Computed values

* Hf2VRu5B2 [P4/mbm]: DFT (r2SCAN) interband ε2 (0.5 eV) 10, interband ε2 (0.75 eV) 9.8, interband ε2 (1 eV) 16, interband ε2 (1.25 eV) 20, interband ε2 (1.5 eV) 33, interband ε2 (2 eV) 33
* orthorhombic Zr₂Rh₃Ir₃ [Pmmm, no. 47]: DFT (r2SCAN) reflectance (450 nm) 56 %, reflectance (550 nm) 50 %, reflectance (633 nm) 57 %, reflectance (650 nm) 58 %